First-principles data

When an O atom (bonded to 1 In and 2 Ga; 2.68 Å from the defect) at interstitial H (charge +1; as a hydroxyl; nearest metals Zn at 2.6 Å, In at 2.6 Å, In at 2.7 Å, Ga at 3.4 Å and Ga at 3.4 Å) in amorphous InGaZnO4 cooled from the melt at 270 K/ps is calculated with r2SCAN meta-GGA (remark: such values missed their lab check; a learned potential made the glass), the ¹⁷O quadrupolar coupling constant C_Q is 5.52 MHz and the EFG asymmetry parameter η is 0.24.